Computed values

Crystal	Space group	Case	Theory	Remark	Result
monoclinic TaMo₃Se₄S₂Te₂	Cm	-	DFT (r2SCAN)	-	DOS near E_F (about ±0.4 eV) 0.324 states/eV per atom
tetragonal Pt₆AuSn	P4/mmm	gallium dopant on a gold site (Ga_Au), 1 in every 4 substituted	DFT (r2SCAN)	-	DOS near E_F (about ±0.4 eV) 0.805 states/eV per atom
β-diniobium carbide	-	lutetium dopant on a niobium site (Lu_Nb), 1 in every 18 substituted	DFT (PBEsol)	-	DOS near E_F (about ±0.4 eV) 0.560 states/eV per atom
cubic perovskite BaNbO₃	-	cadmium dopant on a niobium site (Cd_Nb), 1 in every 8 substituted	rMS-RPBEl	-	DOS near E_F (about ±0.4 eV) 0.250 states/eV per atom
CaNi6As4	P-6m2	Zn substituting for Ni (11-fold site), 1 in 18	DFT (PBEsol)	-	DOS near E_F (about ±0.4 eV) 0.572 states/eV per atom
cubic CaYAuGe	F-43m	gallium dopant on a germanium site (Ga_Ge), 1 in every 8 substituted	DFT (r2SCAN)	-	DOS near E_F (about ±0.4 eV) 0.285 states/eV per atom
rhombohedral YZrN₂	R-3m	-	BEEF-vdW	-	DOS near E_F (about ±0.4 eV) 0.231 states/eV per atom
tetragonal NbVMo₆	P4/mmm	tantalum dopant on a niobium site (Ta_Nb), 1 in every 4 substituted	hybrid DFT (HSE06)	-	DOS near E_F (about ±0.4 eV) 0.411 states/eV per atom
tetragonal La₉InAl₂	P4/mmm	-	AM05	-	DOS near E_F (about ±0.4 eV) 1.179 states/eV per atom
Zr3Ti2TaN6	C2/m	P substituting for N (site 2 of 2), 1 in 18	SG4	-	DOS near E_F (about ±0.4 eV) 0.403 states/eV per atom
tetragonal WPt₆In	P4/mmm	neutral vacant tungsten site (Va_W), supercell of 32 atoms	hybrid DFT (HSE06)	-	DOS near E_F (about ±0.4 eV) 0.374 states/eV per atom
monoclinic TiPt₃S₃Se₅	Cm	neutral vacant selenium site (Va_Se) (site 5 of 5), supercell of 24 atoms	rVV10	-	DOS near E_F (about ±0.4 eV) 0.343 states/eV per atom
monoclinic Hf₂Zr₂NbN₅	C2	-	rev-vdW-DF2	-	DOS near E_F (about ±0.4 eV) 0.351 states/eV per atom
Co2FeSi	Fm-3m	Mg substituting for Si, 1 in 8	BEEF-vdW	-	DOS near E_F (about ±0.4 eV) 0.847 states/eV per atom; M_tot per cell 44.08 μ_B; largest atomic spin magnetic moment 2.845 μ_B
trigonal Ba₅V₅O₁₄	P-3m1	yttrium dopant on a barium site (Y_Ba) (9-fold site), 1 in every 5 substituted	DFT (PBEsol)	-	DOS near E_F (about ±0.4 eV) 0.397 states/eV per atom; near-E_F spin polarization 40.83 %; M_tot per cell 5.49 μ_B; largest atomic spin magnetic moment 1.507 μ_B
tetragonal tungsten digermanide	I4/mmm	-	OFR2	-	DOS near E_F (about ±0.4 eV) 0.258 states/eV per atom
tetragonal VNi₁₄Ge	P4/mmm	-	DFT (r2SCAN)	doubtful	DOS near E_F (about ±0.4 eV) 1.004 states/eV per atom; near-E_F spin polarization -62.52 %; largest atomic spin magnetic moment 0.916 μ_B
monoclinic Ba₂LaYSe₄	P2/m	neutral vacant barium site (Va_Ba) (site 2 of 2), supercell of 32 atoms	N12	-	DOS near E_F (about ±0.4 eV) 0.625 states/eV per atom
Eu2Ir3Pt	R-3m	-	DFT (r2SCAN)	-	DOS near E_F (about ±0.4 eV) 2.215 states/eV per atom; near-E_F spin polarization 80.44 %; largest atomic spin magnetic moment 6.421 μ_B; alloy formation enthalpy from the Fd-3m parent compounds EuPt₂ and EuIr₂ 3.731 meV atom⁻¹
rhombohedral Sc₈P₃Te₃S	R-3m	neutral native sulfur interstitial (Sᵢ), supercell of 30 atoms	SCAN+rVV10	-	DOS near E_F (about ±0.4 eV) 0.455 states/eV per atom
IrCoPbO6	P312	neutral O vacancy, 27-atom cell	DFT-LDA	-	DOS near E_F (about ±0.4 eV) 0.719 states/eV per atom; near-E_F spin polarization -2.79 %; largest atomic spin magnetic moment 0.352 μ_B
hexagonal Ti₂SnN	P6₃/mmc	arsenic dopant on a tin site (As_Sn), 1 in every 8 substituted	r2SCAN+SOC	-	DOS near E_F (about ±0.4 eV) 0.631 states/eV per atom
tetragonal Pt₃Cu₂Al₃	P4mm	neutral vacant copper site (Va_Cu) (next to 4 Al and 8 Pt), supercell of 32 atoms	r2SCAN+rVV10	-	DOS near E_F (about ±0.4 eV) 0.351 states/eV per atom
tetragonal Sr₂Pd₄PAs₃	P-4m2	neutral palladium on the arsenic site (Pd_As) (4-fold site), supercell of 40 atoms	MS-B86bl	-	DOS near E_F (about ±0.4 eV) 0.519 states/eV per atom